Simulation summary

1. cubic ThN(100)/cubic MgS(100), fit 2: r²SCAN+rVV10 shortest interatomic distance across the interface 2.21 Å, interface dipole barrier -0.462 eV
2. 1L α-In2Se3 (octahedral In down)/TiN(110) interface: r²SCAN+rVV10 with HSE06 band edges (remark: the sheet didn't stay whole; this method failed a lab check: a barrier's change between two contacts, against spectra) E_c − E_F at the interface -0.0563 eV, E_F − E_v at the interface 1.59 eV
3. tetragonal Cu2ZnGeSe4(101)/hexagonal WS2(0001): r²SCAN+rVV10 work of separation (WoS) 0.236 J/m², shortest interatomic distance across the interface 3.32 Å, interface dipole barrier -0.0328 eV
4. cubic NiSi2(111)/tetragonal CoSn2(100), fit 2: r²SCAN+rVV10 work of separation (WoS) 1.65 J/m², shortest interatomic distance across the interface 2.26 Å, work function difference (NiSi2 minus CoSn2) -0.0272 eV
5. orthorhombic Rh2O3(100)/tetragonal Ba4As2O(001): r²SCAN+rVV10 work of separation (WoS) 1.79 J/m², shortest interatomic distance across the interface 2.49 Å, interface dipole barrier 2.00 eV
6. As2 Cu1 Ge1 (I-42d, tetragonal): r²SCAN elastic shear modulus 20 GPa, elastic modulus (E) 54 GPa
7. tetragonal LaOCl(001)/cubic Ge(110), fit 2: r²SCAN+rVV10 work of separation (WoS) 0.190 J/m², shortest interatomic distance across the interface 3.09 Å, interface dipole barrier 0.0352 eV
8. monoclinic Pt3Si(11-1)/orthorhombic SnWO4(010): r²SCAN+rVV10 shortest interatomic distance across the interface 2.62 Å, interface dipole barrier 0.958 eV
9. cubic La2Zr2O7(110)/cubic CuI(110) interface: r²SCAN+rVV10 with HSE06 band edges valence-band edge of La2Zr2O7 above that of CuI -2.22 eV, conduction-band edge of La2Zr2O7 above that of CuI 0.771 eV
10. cubic LuRh2(100)/orthorhombic Ca3Ti2O7(100): r²SCAN+rVV10 with HSE06 band edges (remark: this method failed a lab check: a barrier's change between two metals on one substrate) E_c − E_F at the interface 0.491 eV, E_F − E_v at the interface 3.54 eV
11. hexagonal Ti2AlN(0001)/cubic TbAs(100): r²SCAN+rVV10 work of separation (WoS) 2.55 J/m², shortest interatomic distance across the interface 2.56 Å, work function difference (Ti2AlN minus TbAs) 0.916 eV
12. Fm-3m PtIn2(111) on I4/mmm Ba2ZnN2(101), fit 2: r²SCAN+rVV10 with HSE06 band edges (remark: this method failed a lab check: a barrier's change between two metals on one substrate) E_c − E_F at the interface 0.112 eV, E_F − E_v at the interface 1.07 eV